* La₂ScRh₄P₃ (space group No. 115), neutral Sc_Rh (site 1 of 3), supercell size: 30 atoms: r2SCAN+D3(BJ) density of states within about 0.4 eV of the Fermi level 0.503 states/eV per atom